First-principles data

[r2SCAN+rVV10] a free-standing (101) film of 2 cation layers cut from tetragonal (P42/nmc) Hf0.5Zr0.5O2, indexed on a 3.6 × 3.6 × 5.2 Å cell, Hf and Zr in alternate planes, in-plane lattice relaxed, with areas as cut, bare (remark: not checked against measurements; the film left that phase as it relaxed, and what it became depends on the search): lower principal in-plane strain from the bulk's lattice (positive if tensile) = -6.61 %, higher principal in-plane strain from the bulk's lattice (positive if tensile) = -5.20 %, energy gained by relaxing the in-plane lattice = 263.4 meV per cation